Computed values

We ran r2SCAN on Mo4Cu3 (space group Fmmm) and found that its a is 3.392 Å, its lattice parameter b is 3.899 Å, its c lattice constant is 29.45 Å, its ρ_calc is 9.794 g/cm³, its mean nearest-neighbour (NN) spacing is 2.584 Å and its shortest center-to-vertex distance in the Mo coordination polyhedron is 2.584 Å.

We ran PBEsol on AgCu5Sn2 (space group Pmm2) and found that its V/N is 15 Å³ per atom.

When PdNi2 (space group P-3m1) is calculated with LDA (VWN), the net magnetization is 0.5 μB per atom.

Experiment gives TaGe2 (phase not stated) a band gap of 0 eV (metallic, no gap). We ran HISS on tantalum digermanide (space group Pnma) and found that its theoretical band gap is 0.0 eV.

We ran r2SCAN on MnCu3 (space group Pm-3m) (remark: not the ground state) and found that its ρ_calc is 8.181 g/cm³, its mean nearest-neighbour (NN) spacing is 2.602 Å, its a is 3.680 Å and its avg. NN distance at the Cu site (12 neighbors) is 2.602 Å.

We ran sX-LDA on AuCuBi2O2Se2 (space group P-4m2) and found that its theoretical direct band gap is 1.206 eV.

We ran PBEsol on CoGaO3 (space group P63/mmc) and found that its CBM effective mass is 2.24 mₑ.

We ran r2SCAN on Cr4Zn2CN (space group P-3m1) and found that its lowest zone-center optical phonon frequency (negative if imaginary) is 89.40 cm⁻¹.